We ran r2SCAN meta-GGA on the (010) surface of Pd3CuGa2 in Ibam (13.1 Å film) and found that its DOS within ~0.2 eV of E$_{F}$ is 0.292 states/eV per atom.

We ran DFT (PBEsol) on a (100) film of VZnGa2 (about 9 Å thick, with Nb for the outermost V) and found that its DOS within ~0.2 eV of E$_{F}$ is 0.752 states/eV per atom, its electron spin polarization in an energy window around E$_{F}$ is 0.28 % and its max. atomic spin moment m$_{s}$ is 0.211 Bohr magnetons.